PBE+D3(BJ) run on ordered WS0.75Se1.25 [No. 156], ordered, space group P3m1, 25% unlike pairs finished: energy relative to the P3m1 order with 30% unlike pairs = 3.259 meV/atom
GGA-PBE run on ordered SnS1.4Se0.6 [No. 156], ordered, space group P3m1, 10% unlike pairs (remark: doubtful: it includes the strain energy of another functional's geometry) finished: energy relative to the P3m1 order with 30% unlike pairs = -1.051 meV/atom